{"compound": "Sc6N", "space_group": "P-31m", "method": "TASK", "calculated energy gap [eV]": 0.00}
{"compound": "Zn4SrBaO6", "space_group": "C2/m, no. 12", "method": "rigid-ion Morse (force field)", "remark": "doubtful: it relaxed to a cell whose proportions differ from the given one's by over 8%", "G_Hill [GPa]": 42.41, "Young's modulus (Voigt–Reuss–Hill average) [GPa]": 104.5, "Poisson's ratio (Voigt–Reuss–Hill average)": 0.232, "aggregate compressional wave velocity VP [km s⁻¹]": 4.438, "transverse acoustic velocity vT in polycrystalline form [km s⁻¹]": 2.623, "Debye temperature from elastic constants [K]": 367.2}